crystal	space group	system	method	result
NbTi2SiC4	P3m1, no. 156	-	HSE06	DOS within ~0.2 eV of E_F 0.229 states/eV per atom
Al2Cu3Ge	R-3m, no. 166	-	LDA	DOS within ~0.2 eV of E_F 0.360 states/eV per atom
MgTiRuIr	F-43m, no. 216	-	TPSS	DOS within ~0.2 eV of E_F 0.691 states/eV per atom; ⟨v_F⟩ 4.453 10⁵ m/s
YCuZnAl2	I4mm, no. 107	-	r2SCAN	DOS within ~0.2 eV of E_F 0.347 states/eV per atom
Sc3C2	P-3m1	at 15 GPa	r2SCAN+rVV10	DOS within ~0.2 eV of E_F 0.260 states/eV per atom
AgCu2Sn2	P-6m2, no. 187	with the lattice vectors of PdCu2Sn2	MS2	DOS within ~0.2 eV of E_F 0.368 states/eV per atom
Hf2O	P-3m1, no. 164	-	WC	DOS within ~0.2 eV of E_F 0.240 states/eV per atom; ⟨v_F⟩ 6.482 10⁵ m/s
YSc2	R-3m, no. 166	-	PBEsol	DOS within ~0.2 eV of E_F 1.651 states/eV per atom; ⟨v_F⟩ 2.186 10⁵ m/s; free-carrier plasma energy averaged over all directions 3.187 eV; ħω_p,ab 3.289 eV; ω_p ∥ c 2.971 eV; directionally averaged resistivity–mean free path product 12.84 10⁻¹⁶ Ω m²
MgRh5	P-62m	-1% biaxial strain in the (0001) plane	LDA	DOS within ~0.2 eV of E_F 1.247 states/eV per atom
SiGe4C	P3m1, no. 156	uniaxial strain ε = +1.5% along [1-100]	r2SCAN+SOC	DOS within ~0.2 eV of E_F 0.071 states/eV per atom; E(ε) − E(0) 1.783 meV per atom; longitudinal stress in uniaxial tension (+) or compression (−) 2.077 GPa
MoVS3Se	P3m1, no. 156	-	optB88-vdW	DOS within ~0.2 eV of E_F 0.347 states/eV per atom; near-E_F spin polarization -46.30 %; largest local spin magnetic moment μ_spin 0.701 μB
Sc3Ga	I4/mmm, no. 139	-	r2SCAN	DOS within ~0.2 eV of E_F 0.773 states/eV per atom; ⟨v_F⟩ 1.899 10⁵ m/s; free-carrier plasma energy averaged over all directions 2.053 eV; ω_p ∥ c 1.764 eV; directionally averaged resistivity–mean free path product 33.16 10⁻¹⁶ Ω m²; basal-plane ρλ 29.29 10⁻¹⁶ Ω m²